hydrogen-covered silicon (001) 2×1 surface, reaction BCl3(g) + H* → BCl2* + HCl(g) (exchange with a surface group; the two bonds swap partners) at a surface Si atom, lateral cell area of 2.36 nm² | r²SCAN+rVV10 | zero-point correction to the activation barrier (from the adsorbed state) -0.07 eV | zero-point correction to the transition-state energy (relative to the separated reactants) -0.06 eV | zero-point correction to the adsorption energy before reaction 0.01 eV | zero-point correction to the reaction energy (from the separated reactants to the separated products) -0.05 eV
α-quartz SiO₂(0001) with a geminal silanol density of 9.7 nm⁻², etch step (*O)Si(OH)3 + HF(g) → *OH + SiF(OH)3(g) (HF breaking the last Si-O back bond; once the site has reacted with 1 H2O), 1.44 nm² slab model | r²SCAN+rVV10 | zero-point correction to the activation barrier (from the adsorbed state) -0.05 eV | zero-point correction to the transition-state energy (relative to the separated reactants) 0.04 eV | zero-point correction to the adsorption energy before reaction 0.09 eV | zero-point correction to the reaction energy (from the separated reactants to the separated products) 0.04 eV